With r²SCAN+rVV10, we obtain for Nb<sub>3</sub>As<sub>4</sub> [Cm, no. 8] a formation energy from the elements of -0.56 eV/atom.
Calculations on Co<sub>5</sub>W<sub>3</sub>B<sub>2</sub> [Cmmm, no. 65] with r2SCAN yield a formation energy from the elements of -0.09 eV/atom.
With r2SCAN, we obtain for MnGeO<sub>4</sub> [P2/c, no. 13] a formation energy from the elements of -1.88 eV/atom.
Calculations on Sc<sub>5</sub>Ge<sub>2</sub> [Ibam, no. 72] with r2SCAN yield a formation energy from the elements of -0.65 eV/atom.